According to transition-state theory on rev-vdW-DF2//r²SCAN+rVV10 (no better than guessing on published processes), the initial uptake of Mo(CO)6 after the inhibitor butylamine (100 Pa; a layer with a one-molecule gap in each cell wherever it stays) on Mo(110) (bare) against a-Si3N4 terminated by NH2 at 4.3 per nm² and NH at 4.3 per nm² (precursor at 10 Pa) (remark: this method missed its lab check on sticking probabilities; first steps on ideal surfaces, not a film's selectivity; one patch of a glass that a learned potential made; the slab has a lower form; this approach missed its lab check on selectivity; uptake on Si3N4 may be too low) has a log10 of the Mo(110)/Si3N4 uptake rate ratio at 150 °C of -10.6.